Relaxed structures from a DFT study of N on O's site near the interface of SiO2 on Si(001)

They can include metastable forms and reference structures, such as a clean host or a free molecule. Learned potentials proposed many of the starting structures, and made any amorphous part.

A periodic cell (H6NO85Si166, net moment 1 μB), relaxed in HSE06:
258
Lattice="12.1738 0 0 0 12.1738 0 -0.3008 0.1299 29.8115" pbc="T T T"
O 0.985 8.333 0.034
O 5.996 6.089 0.132
Si 9.381 11.268 0.126
O 3.831 1.383 0.252
Si 2.48 8.954 0.426
O 10.442 10.119 0.507
Si 2.277 0.931 0.561
Si 5.309 1.921 0.721
Si 4.506 5.569 0.651
Si 7.483 6.631 0.695
Si 11.742 7.689 0.653
Si 7.14 10.576 0.653
Si 11.92 3.917 0.764
Si 9.574 3.3 0.924
O 9.879 0.333 1.017
Si 2.338 10.988 1.699
Si 3.535 7.347 1.845
Si 6.13 0.082 1.949
Si 10.925 9.444 1.942
Si 1.129 2.44 1.971
Si 12.115 5.88 2.006
Si 7.222 8.6 1.954
Si 4.836 3.745 2.077
Si 8.429 4.98 2.061
Si 9.672 1.405 2.237
Si 0.533 10.421 3.182
Si 4.188 11.564 3.162
Si 2.935 3.149 3.327
Si 1.781 6.647 3.277
Si 5.341 8.018 3.257
Si 9.057 9.1 3.349
Si 6.654 4.292 3.424
Si 10.263 5.565 3.407
Si 7.819 0.694 3.454
Si 11.595 1.785 3.463
Si 3.558 1.227 4.57
Si 1.139 8.554 4.557
Si 4.764 9.81 4.644
Si 10.889 3.683 4.702
Si 2.377 4.922 4.735
Si 6.004 6.186 4.653
Si 8.455 10.966 4.685
Si -0.037 12.113 4.736
Si 7.215 2.489 4.8
Si 9.665 7.351 4.777
Si 1.792 0.616 6.025
Si 5.341 1.84 6.028
Si 4.213 5.536 6.048
Si 11.536 7.978 6.031
Si 2.941 9.162 5.984
Si 6.606 10.374 6.022
Si 9.076 3.079 6.085
Si 0.532 4.31 6.054
Si 7.811 6.742 6.068
Si 10.272 11.562 6.058
Si 9.677 1.235 7.402
Si 1.151 2.459 7.372
Si 4.785 3.681 7.386
Si 8.438 4.909 7.417
Si -0.064 6.14 7.396
Si 3.576 7.359 7.385
Si 7.213 8.565 7.416
Si 10.888 9.761 7.427
Si 2.366 10.972 7.386
Si 5.994 12.201 7.384
Si 7.83 0.644 8.735
Si 11.501 1.863 8.744
Si 2.964 3.083 8.741
Si 10.278 5.527 8.75
Si 1.761 6.73 8.75
Si 4.18 11.579 8.75
Si 6.608 4.277 8.758
Si 5.396 7.944 8.771
Si 9.05 9.149 8.775
Si 0.538 10.401 8.761
Si -0.071 0.06 10.116
Si 3.567 1.251 10.091
Si 7.238 2.463 10.112
Si 10.902 3.697 10.105
Si 2.378 4.902 10.11
Si 5.992 6.096 10.13
Si 9.642 7.307 10.134
Si 1.128 8.553 10.09
Si 4.79 9.771 10.116
Si 8.44 11.002 10.099
Si 5.396 1.851 11.442
Si 2.953 9.14 11.437
Si 1.75 0.667 11.477
Si 9.066 3.107 11.461
Si 0.572 4.28 11.467
Si 4.175 5.497 11.516
Si 7.819 6.68 11.504
Si 11.483 7.929 11.452
Si 6.615 10.402 11.457
Si 10.262 11.632 11.452
Si 6 0.056 12.822
Si 9.681 1.303 12.816
Si 4.809 3.641 12.845
Si -0.031 6.105 12.802
Si 3.534 7.349 12.845
Si 7.19 8.552 12.777
Si 10.834 9.77 12.757
Si 2.334 10.965 12.757
Si 1.189 2.488 12.886
Si 8.446 4.865 12.913
Si 8.991 9.204 14.105
Si 0.503 10.324 14.075
Si 4.142 11.558 14.116
Si 7.829 0.756 14.157
Si 11.497 1.906 14.202
Si 10.357 5.514 14.174
Si 1.74 6.697 14.24
Si 5.376 7.981 14.152
Si 3.053 3.015 14.28
Si 6.579 4.226 14.276
Si 9.72 7.407 15.416
Si 8.372 11.071 15.423
Si -0.1 12.151 15.4
Si 5.978 6.168 15.479
Si 1.057 8.547 15.545
Si 4.775 9.788 15.529
Si 3.59 1.1 15.614
Si 10.922 3.716 15.624
Si 2.505 4.894 15.595
Si 7.145 2.394 15.75
Si 7.946 6.6 16.637
Si 10.285 11.434 16.707
Si 1.774 0.097 16.787
Si 2.838 9.354 16.804
Si 6.439 10.932 16.755
Si 8.889 3.564 16.88
Si 0.681 4.32 16.917
Si 11.255 8.46 16.866
Si 5.528 1.041 16.995
Si 4.309 5.574 17.003
O 8.296 5.075 17.112
O 10.74 9.954 17.232
O 2.33 10.821 17.303
O 0.407 5.772 17.597
H 4.799 4.348 17.698
H 10.045 0.142 17.879
O 7.851 7.639 17.891
O 3.086 8.421 18.141
O 6.877 10.163 18.149
O 1.252 0.756 18.179
O 1.032 3.336 18.171
O 9.23 3.119 18.419
O 11.349 7.839 18.372
Si 4.155 7.3 18.643
Si 11.715 6.346 18.83
Si 7.032 8.687 18.797
O 5.548 8.072 18.95
Si 1.567 2.081 19.028
O 10.38 5.469 18.982
Si 4.585 1.335 19.207
O 3.177 2.179 19.221
Si 9.674 4.155 19.591
O 4.301 12.028 19.84
O 3.732 6.719 20.123
O 5.596 2.138 20.184
O 0.417 6.34 20.165
O 7.837 8.844 20.184
O 0.765 1.96 20.429
O 8.414 4.654 20.438
O 10.759 3.413 20.491
H 2.112 11.026 20.647
O 6.091 5.745 20.804
O 7.971 1.454 21.034
H 2.406 7.989 21.067
Si 3.45 11.4 21.098
O 10.563 0.89 21.165
Si 11.53 2.196 21.182
O 8.722 11.149 21.168
Si 4.713 6.359 21.384
Si 6.538 2.029 21.492
Si 7.278 4.927 21.526
Si 8.115 9.698 21.528
Si 0.542 6.971 21.64
Si 9.08 0.46 21.663
O 1.701 8.087 21.71
O 4.198 10.102 21.706
O 11.318 7.66 22.038
O 6.729 3.515 22.093
O 5.041 7.7 22.209
O 3.356 0.345 22.265
O 4.022 5.228 22.301
O 6.713 9.809 22.306
O 9.175 9.002 22.505
O 5.863 1.088 22.631
O 0.813 5.722 22.629
Si 5.229 9.256 22.6
O 11.804 2.665 22.706
O 7.781 5.811 22.785
Si 4.356 1.144 23.241
O 3.903 2.687 23.195
O 9.973 4.552 23.208
Si 10.382 8.226 23.207
O 8.937 0.614 23.272
Si 3.892 4.24 23.575
Si 11.034 3.517 23.845
Si 8.967 5.631 23.868
O 9.75 7.02 24.089
Si 1.102 5.341 24.16
O 11.266 9.145 24.209
O 5.001 9.423 24.202
N 11.35 0.219 24.343
O 2.477 4.533 24.277
Si 9.823 0.941 24.579
O 4.307 0.481 24.726
O -0.065 4.355 24.709
O 5.062 4.524 24.663
O 10.166 2.511 24.761
O 1.176 6.695 25.021
O 1.787 11.978 25.027
O 4.826 7.053 25.144
O 8.425 5.1 25.285
Si 5.452 8.506 25.463
O 7.075 8.504 25.618
Si 0.288 12.174 25.6
Si 3.165 0.118 25.818
Si 11.184 9.38 25.815
O 9.048 0.446 25.886
Si 4.97 5.615 25.853
O 9.599 9.42 26.108
O -0.256 10.77 26.248
Si 1.153 7.402 26.468
O 2.28 8.563 26.512
O 0.383 1.332 26.562
O 11.895 8.156 26.618
Si 8.087 9.266 26.635
O 6.306 5.736 26.737
O 2.972 1.412 26.781
Si 7.773 5.07 26.755
O 3.71 5.236 26.767
O 7.475 10.752 26.839
O 3.395 11.027 26.791
O 4.838 8.962 26.893
O 7.475 3.555 27.208
Si 8.293 12.1 27.194
Si 3.357 9.49 27.281
Si 1.605 1.945 27.476
O 1.78 3.567 27.631
O 1.426 6.229 27.571
O 7.296 1.043 27.776
Si 2.509 5.024 27.811
O 8.742 5.877 27.776
O 8.185 8.468 28.033
Si 7.302 2.52 28.427
O 9.34 11.737 28.371
Si 8.754 7.154 28.805
O 1.297 1.234 28.9
O 3.038 9.376 28.866
H -0.156 4.281 29.166
H 6.048 10.488 29.226
O 5.909 2.598 29.263
O 3.186 5.191 29.274
O 10.279 7.429 29.343
O 8.568 2.821 29.376

A periodic cell (H6NO85Si166, charge -1), relaxed in HSE06:
258
Lattice="12.1738 0 0 0 12.1738 0 -0.3008 0.1299 29.8115" pbc="T T T"
O 0.976 8.318 0.046
O 5.982 6.073 0.144
Si 9.382 11.271 0.102
O 3.822 1.37 0.278
Si 2.471 8.948 0.413
O 10.429 10.11 0.499
Si 2.263 0.922 0.554
Si 4.489 5.548 0.646
Si 7.139 10.572 0.64
Si 5.297 1.917 0.733
Si 7.472 6.621 0.689
Si 11.732 7.675 0.655
Si 11.912 3.908 0.771
Si 9.564 3.291 0.934
O 9.876 0.314 1.035
Si 2.328 10.979 1.697
Si 3.525 7.336 1.837
Si 6.126 0.07 1.947
Si 7.212 8.595 1.946
Si 10.911 9.438 1.931
Si 1.119 2.427 1.975
Si 12.107 5.871 2.014
Si 4.822 3.738 2.091
Si 8.419 4.976 2.067
Si 9.665 1.393 2.243
Si 0.522 10.412 3.178
Si 4.18 11.553 3.159
Si 2.921 3.139 3.335
Si 1.775 6.638 3.278
Si 5.332 8.008 3.25
Si 9.046 9.092 3.344
Si 6.645 4.285 3.43
Si 10.254 5.556 3.413
Si 7.809 0.683 3.457
Si 11.587 1.776 3.47
Si 3.55 1.215 4.573
Si 1.13 8.546 4.557
Si 4.755 9.799 4.641
Si 10.879 3.674 4.708
Si 2.367 4.915 4.741
Si 5.995 6.18 4.655
Si 8.446 10.956 4.687
Si -0.045 12.101 4.738
Si 7.206 2.48 4.804
Si 9.656 7.346 4.778
Si 1.783 0.605 6.028
Si 5.332 1.83 6.032
Si 11.527 7.97 6.033
Si 2.933 9.153 5.984
Si 6.596 10.363 6.024
Si 9.066 3.069 6.091
Si 0.522 4.302 6.06
Si 4.205 5.527 6.052
Si 7.802 6.735 6.071
Si 10.263 11.551 6.061
Si 9.668 1.225 7.407
Si 1.143 2.449 7.376
Si 4.776 3.672 7.39
Si 8.428 4.9 7.421
Si -0.074 6.132 7.401
Si 3.566 7.351 7.389
Si 7.204 8.556 7.421
Si 10.88 9.752 7.431
Si 2.358 10.962 7.391
Si 5.985 12.19 7.388
Si 7.821 0.633 8.741
Si 11.493 1.853 8.75
Si 2.955 3.074 8.746
Si 6.599 4.268 8.764
Si 10.269 5.517 8.755
Si 1.752 6.721 8.755
Si 5.387 7.934 8.776
Si 9.042 9.139 8.781
Si 0.53 10.391 8.767
Si 4.171 11.569 8.756
Si -0.078 0.051 10.123
Si 3.559 1.242 10.098
Si 7.229 2.454 10.118
Si 10.894 3.688 10.111
Si 2.369 4.893 10.116
Si 5.983 6.087 10.137
Si 9.633 7.298 10.141
Si 1.12 8.543 10.097
Si 4.782 9.761 10.122
Si 8.432 10.993 10.106
Si 2.944 9.131 11.444
Si 1.742 0.658 11.486
Si 5.388 1.842 11.451
Si 9.057 3.098 11.469
Si 0.564 4.27 11.475
Si 4.165 5.488 11.522
Si 7.81 6.67 11.511
Si 11.475 7.919 11.459
Si 6.607 10.393 11.465
Si 10.255 11.623 11.46
Si 9.673 1.293 12.824
Si -0.039 6.095 12.81
Si 7.183 8.543 12.785
Si 10.827 9.76 12.766
Si 2.327 10.955 12.766
Si 5.992 12.22 12.83
Si 1.181 2.479 12.897
Si 4.8 3.633 12.855
Si 8.436 4.855 12.921
Si 3.526 7.339 12.853
Si 8.984 9.194 14.114
Si 0.496 10.312 14.085
Si 4.134 11.549 14.126
Si 7.821 0.746 14.165
Si 11.489 1.897 14.212
Si 10.348 5.503 14.183
Si 1.733 6.685 14.249
Si 5.368 7.973 14.16
Si 3.044 3.006 14.293
Si 6.57 4.217 14.286
Si 9.714 7.397 15.425
Si 8.366 11.061 15.432
Si -0.106 12.141 15.408
Si 5.97 6.163 15.489
Si 4.771 9.78 15.537
Si 3.584 1.089 15.626
Si 10.913 3.708 15.636
Si 2.497 4.886 15.61
Si 1.053 8.534 15.556
Si 7.134 2.382 15.758
Si 7.937 6.598 16.649
Si 10.28 11.423 16.717
Si 1.766 0.087 16.799
Si 2.838 9.341 16.815
Si 6.435 10.922 16.768
Si 8.876 3.555 16.889
Si 0.672 4.31 16.934
Si 11.251 8.444 16.878
Si 5.52 1.032 17.011
Si 4.304 5.569 17.018
O 8.277 5.065 17.102
O 10.737 9.941 17.233
O 2.323 10.808 17.304
O 0.399 5.759 17.615
H 4.796 4.335 17.699
H 10.04 0.129 17.889
O 7.852 7.633 17.903
O 3.092 8.409 18.148
O 1.235 0.74 18.186
O 1.024 3.313 18.171
O 6.877 10.151 18.155
O 9.209 3.11 18.422
O 11.343 7.824 18.38
Si 4.161 7.292 18.666
Si 11.697 6.328 18.849
Si 7.041 8.682 18.822
Si 1.551 2.062 19.047
O 10.354 5.457 18.966
O 5.555 8.063 18.961
Si 4.572 1.317 19.225
O 3.163 2.159 19.213
Si 9.667 4.14 19.602
O 4.287 12.001 19.828
O 3.736 6.705 20.137
O 5.577 2.126 20.192
O 0.387 6.312 20.186
O 7.851 8.845 20.199
O 0.758 1.945 20.442
O 8.408 4.636 20.448
O 10.778 3.406 20.463
H 2.12 10.975 20.645
O 6.084 5.718 20.817
O 7.948 1.417 20.999
H 2.391 7.944 21.081
Si 3.447 11.377 21.103
O 10.543 0.899 21.158
Si 11.519 2.19 21.208
O 8.733 11.144 21.187
Si 4.715 6.343 21.407
Si 6.535 1.996 21.497
Si 7.273 4.898 21.544
Si 8.139 9.697 21.556
Si 9.071 0.465 21.7
Si 0.522 6.939 21.671
O 1.675 8.064 21.708
O 4.216 10.098 21.721
O 6.724 3.484 22.096
O 11.299 7.614 22.075
O 3.338 0.347 22.238
O 5.045 7.692 22.213
O 4.013 5.223 22.324
O 6.726 9.787 22.32
O 9.194 8.993 22.525
O 5.843 1.053 22.622
O 0.824 5.689 22.643
Si 5.243 9.245 22.617
O 11.795 2.7 22.704
O 7.767 5.786 22.798
Si 4.337 1.124 23.239
O 3.91 2.676 23.183
O 9.983 4.565 23.22
O 8.882 0.681 23.274
Si 10.386 8.212 23.255
Si 3.88 4.219 23.591
Si 10.999 3.48 23.88
Si 8.96 5.616 23.884
O 9.707 7.019 24.121
Si 1.083 5.296 24.18
O 5.012 9.405 24.217
O 2.464 4.491 24.291
O 11.303 9.083 24.252
N 11.244 12.266 24.369
Si 9.861 0.894 24.586
O 4.269 0.457 24.713
O -0.084 4.326 24.735
O 5.048 4.509 24.68
O 10.089 2.521 24.768
O 1.169 6.649 25.04
O 1.74 11.983 24.979
O 4.854 7.04 25.163
O 8.396 5.086 25.295
Si 5.468 8.498 25.485
Si 0.191 12.132 25.521
O 7.091 8.506 25.639
Si 3.094 12.264 25.784
O 8.918 0.548 25.881
Si 4.961 5.599 25.872
Si 11.232 9.399 25.85
O 9.632 9.443 26.135
O -0.117 10.697 26.345
Si 1.126 7.359 26.486
O 2.285 8.489 26.53
O 0.355 1.284 26.563
O 11.878 8.11 26.647
Si 8.119 9.275 26.64
O 3.353 10.988 26.747
O 2.951 1.367 26.784
Si 7.76 5.033 26.764
O 3.692 5.23 26.778
O 6.289 5.694 26.774
O 4.831 8.951 26.907
O 7.48 10.742 26.875
O 7.467 3.517 27.22
Si 8.273 12.121 27.184
Si 3.334 9.468 27.263
Si 1.563 1.894 27.447
O 1.77 3.525 27.633
O 1.397 6.182 27.595
Si 2.486 4.981 27.811
O 8.729 5.839 27.794
O 7.25 0.999 27.87
O 8.202 8.451 28.033
Si 7.282 2.499 28.447
O 9.342 11.762 28.362
Si 8.749 7.132 28.796
O 1.281 1.224 28.911
O 3.024 9.375 28.861
H -0.159 4.271 29.175
H 6.026 10.477 29.23
O 5.893 2.624 29.294
O 3.174 5.153 29.28
O 8.547 2.813 29.4
O 10.268 7.393 29.362

A periodic cell (H6NO85Si166, charge +1), relaxed in HSE06:
258
Lattice="12.1738 0 0 0 12.1738 0 -0.3008 0.1299 29.8115" pbc="T T T"
O 0.984 8.328 0.048
O 5.989 6.085 0.14
Si 9.401 11.281 0.087
O 3.833 1.392 0.286
Si 2.479 8.959 0.389
Si 2.275 0.947 0.534
O 10.436 10.105 0.489
Si 4.495 5.565 0.619
Si 11.736 7.68 0.634
Si 7.153 10.591 0.618
Si 5.316 1.937 0.712
Si 11.913 3.923 0.75
Si 7.484 6.637 0.668
Si 9.563 3.299 0.919
O 9.905 0.309 1.037
Si 2.34 10.995 1.707
Si 3.536 7.352 1.843
Si 6.139 0.082 1.94
Si 7.219 8.613 1.933
Si 10.914 9.448 1.924
Si 1.119 2.452 1.976
Si 12.116 5.879 2.02
Si 4.83 3.757 2.089
Si 8.426 4.987 2.055
Si 9.675 1.399 2.228
Si 4.195 11.569 3.148
Si 5.346 8.022 3.24
Si 0.531 10.417 3.165
Si 2.933 3.149 3.322
Si 1.784 6.652 3.268
Si 9.052 9.099 3.333
Si 7.82 0.693 3.447
Si 6.655 4.298 3.421
Si 10.258 5.564 3.405
Si 11.59 1.792 3.464
Si 3.567 1.226 4.577
Si 1.141 8.561 4.564
Si 4.768 9.812 4.641
Si 10.886 3.686 4.714
Si 2.371 4.922 4.741
Si 6.001 6.191 4.656
Si 8.459 10.966 4.684
Si -0.036 12.113 4.734
Si 7.219 2.488 4.799
Si 9.661 7.357 4.775
Si 1.792 0.615 6.02
Si 5.345 1.846 6.03
Si 4.212 5.535 6.046
Si 11.533 7.981 6.027
Si 2.946 9.168 5.981
Si 6.608 10.376 6.016
Si 9.072 3.082 6.089
Si 0.529 4.315 6.059
Si 7.811 6.745 6.067
Si 10.273 11.565 6.055
Si 9.678 1.237 7.408
Si 1.152 2.458 7.375
Si 4.785 3.683 7.394
Si 8.435 4.912 7.422
Si -0.068 6.146 7.403
Si 3.575 7.362 7.386
Si 7.212 8.569 7.42
Si 10.891 9.765 7.428
Si 2.371 10.976 7.392
Si 5.998 12.204 7.387
Si 7.829 0.647 8.738
Si 11.501 1.867 8.746
Si 2.965 3.082 8.743
Si 1.762 6.732 8.75
Si 6.61 4.28 8.762
Si 10.278 5.528 8.753
Si 5.397 7.943 8.772
Si 9.051 9.154 8.774
Si 0.539 10.405 8.761
Si 4.182 11.586 8.752
Si -0.067 0.064 10.118
Si 3.57 1.253 10.1
Si 7.238 2.467 10.118
Si 10.902 3.7 10.11
Si 2.375 4.902 10.111
Si 5.991 6.098 10.134
Si 9.639 7.312 10.132
Si 1.131 8.556 10.089
Si 4.792 9.774 10.117
Si 8.443 11.007 10.101
Si 5.398 1.857 11.449
Si 2.951 9.143 11.441
Si 1.748 0.671 11.482
Si 9.068 3.11 11.464
Si 0.575 4.28 11.471
Si 4.177 5.495 11.516
Si 7.822 6.684 11.508
Si 11.484 7.932 11.45
Si 6.614 10.409 11.459
Si 10.261 11.64 11.453
Si 10.837 9.774 12.749
Si 6.004 0.06 12.826
Si 9.683 1.306 12.82
Si -0.03 6.109 12.797
Si 3.537 7.347 12.84
Si 7.189 8.556 12.774
Si 2.337 10.968 12.759
Si 1.193 2.491 12.893
Si 4.808 3.645 12.853
Si 8.444 4.868 12.914
Si 8.993 9.214 14.108
Si 0.498 10.328 14.082
Si 4.14 11.564 14.12
Si 7.83 0.763 14.161
Si 11.498 1.913 14.206
Si 10.362 5.513 14.177
Si 1.744 6.691 14.245
Si 5.377 7.985 14.158
Si 3.055 3.017 14.291
Si 6.584 4.229 14.283
Si 9.724 7.412 15.402
Si 8.371 11.076 15.425
Si -0.1 12.158 15.402
Si 5.977 6.172 15.479
Si 1.058 8.543 15.534
Si 4.779 9.795 15.524
Si 3.597 1.102 15.623
Si 10.926 3.722 15.63
Si 2.512 4.897 15.605
Si 7.142 2.395 15.755
Si 7.95 6.614 16.649
Si 10.285 11.443 16.716
Si 1.773 0.103 16.796
Si 2.842 9.351 16.813
Si 6.439 10.942 16.768
Si 8.888 3.568 16.886
Si 0.683 4.328 16.934
Si 11.255 8.458 16.88
Si 5.529 1.049 17.014
Si 4.319 5.578 17.02
O 8.29 5.081 17.08
O 10.749 9.957 17.213
O 2.325 10.818 17.286
O 0.408 5.782 17.6
H 4.809 4.334 17.682
H 10.044 0.142 17.891
O 7.865 7.655 17.89
O 3.098 8.413 18.132
O 6.886 10.166 18.145
O 1.243 0.758 18.177
O 1.032 3.328 18.163
O 9.219 3.124 18.415
O 11.344 7.836 18.372
Si 4.17 7.303 18.667
Si 11.708 6.34 18.845
Si 7.05 8.698 18.819
O 10.368 5.465 18.949
O 5.563 8.078 18.938
Si 1.56 2.078 19.044
Si 4.576 1.333 19.231
O 3.172 2.179 19.199
Si 9.679 4.153 19.599
O 4.287 12.016 19.82
O 3.744 6.72 20.133
O 5.585 2.143 20.188
O 0.404 6.33 20.175
O 7.858 8.86 20.191
O 0.768 1.959 20.436
O 8.416 4.657 20.433
O 10.79 3.421 20.457
H 2.123 10.991 20.641
O 6.091 5.733 20.805
O 7.957 1.434 20.988
O 10.553 0.911 21.146
H 2.414 7.962 21.1
Si 3.45 11.389 21.1
Si 11.529 2.202 21.201
O 8.74 11.158 21.176
Si 4.725 6.355 21.404
Si 6.546 2.014 21.492
Si 7.283 4.917 21.533
Si 8.145 9.713 21.55
Si 9.079 0.479 21.683
Si 0.536 6.959 21.662
O 1.679 8.092 21.703
O 4.223 10.109 21.711
O 6.739 3.503 22.089
O 11.308 7.627 22.061
O 3.35 0.359 22.234
O 5.053 7.706 22.207
O 4.022 5.237 22.32
O 6.734 9.803 22.313
O 9.202 9.01 22.517
O 5.855 1.071 22.617
O 0.84 5.706 22.63
Si 5.251 9.259 22.609
O 11.803 2.705 22.701
O 7.78 5.81 22.782
Si 4.349 1.14 23.232
O 3.916 2.689 23.178
O 9.99 4.576 23.207
Si 10.396 8.226 23.24
O 8.896 0.693 23.262
Si 3.888 4.232 23.585
Si 11.011 3.5 23.869
Si 8.971 5.634 23.866
O 9.723 7.033 24.112
Si 1.095 5.314 24.167
O 11.31 9.103 24.238
O 5.018 9.419 24.21
O 2.474 4.509 24.291
N 11.261 0.123 24.358
Si 9.86 0.92 24.572
O 4.283 0.474 24.709
O -0.075 4.346 24.723
O 5.057 4.518 24.675
O 10.108 2.536 24.765
O 1.177 6.668 25.03
O 1.751 12 24.977
O 4.858 7.052 25.16
O 8.405 5.102 25.278
Si 5.474 8.511 25.473
Si 0.209 12.15 25.521
O 7.097 8.514 25.632
Si 11.234 9.408 25.835
Si 3.111 12.284 25.776
O 8.936 0.55 25.87
Si 4.972 5.61 25.862
O 9.636 9.456 26.123
O -0.13 10.72 26.327
Si 1.133 7.379 26.471
O 2.288 8.513 26.524
O 0.359 1.302 26.558
O 11.885 8.13 26.642
Si 8.125 9.284 26.626
Si 7.769 5.044 26.742
O 2.958 1.389 26.778
O 3.705 5.244 26.778
O 6.298 5.702 26.77
O 3.361 11.013 26.75
O 4.84 8.968 26.898
O 7.489 10.751 26.874
O 7.486 3.525 27.2
Si 3.345 9.487 27.245
Si 8.285 12.128 27.172
Si 1.571 1.92 27.429
O 1.77 3.546 27.629
O 1.405 6.207 27.589
Si 2.489 5.003 27.793
O 8.739 5.842 27.783
O 7.262 1.006 27.86
O 8.216 8.464 28.026
Si 7.294 2.509 28.421
O 9.359 11.777 28.353
Si 8.758 7.139 28.771
O 1.29 1.251 28.902
O 3.034 9.392 28.853
H -0.14 4.285 29.161
H 6.032 10.496 29.215
O 5.905 2.639 29.276
O 3.17 5.172 29.275
O 8.552 2.819 29.39
O 10.277 7.391 29.354
